Cd5Hg3Te8 in Pm (Pm ordering, 54% unlike pairs) was studied in Stillinger-Weber (force field), where its total energy with respect to the Pm configuration with 33% unlike-atom pairs equals -0.011 meV per atom.
Sc5Al3N8 in P2/m (Pm ordering, 54% unlike pairs) was studied in PBE+D2 (remark: doubtful: it includes the strain energy of another functional's geometry), where its total energy with respect to the Pm configuration with 33% unlike-atom pairs equals 53.54 meV per atom.